UAs (Fm-3m): calculated and measured properties

### Density
| source | value | notes |
|---|---|---|
| measured | 10.77 g/cm³ | face-centred cubic |
| measured | 10.81 g/cm³ | NaCl type |
| DFT-PBEsol | 11.31 g/cm³ | calculated |

### Bulk modulus
| source | value | notes |
|---|---|---|
| measured | 90 GPa | - |
| MACE-MPA-0 (machine-learned potential) | 89.81 GPa | calculated |
| DFT-PBEsol | 98.62 GPa | calculated |
| SevenNet-l3i5 (machine-learned potential) | 90.88 GPa | calculated |
| DFT (LDA) | 109.2 GPa | calculated |

### Band gap
| source | value | notes |
|---|---|---|
| measured | 0 eV | a metal, no gap |
| DFT-PBEsol | 0.00 eV | calculated |
| DFT (LDA) | 0.00 eV | calculated |
| r2SCAN+SOC | 0.00 eV | calculated |
| HISS | 0.00 eV | calculated |
| MVS | 0.00 eV | calculated |
| DFT-HSE06 | 0.00 eV | calculated |
| DFT-r2SCAN | 0.00 eV | calculated |
| rVV10 | 0.00 eV | calculated |
| PBEsol+SOC | 0.00 eV | calculated |
| MS-PBEl | 0.00 eV | calculated |
| TASK | 0.00 eV | calculated |
| r2SCAN-L | 0.00 eV | calculated |
| mTASK | 0.00 eV | calculated |